{"formula": "hcp Ru(0001) / about 10 Å of melt-quenched TaN / fcc Cu(111) junction", "case": "mean of 3 small samples, listed from the bottom up, matched at 12:13 surface cells, strained by up to 1.4%, each crystal's close-packed rows turned from the last one's by 16°", "xc": "DFT (r2SCAN)", "remark": "this method missed its lab check; a learned potential made the glass", "rigid-separation work at the weakest cleavage plane [J/m2]": 2.59, "relaxed work of separation at the weakest rigid cut [J/m2]": 1.98}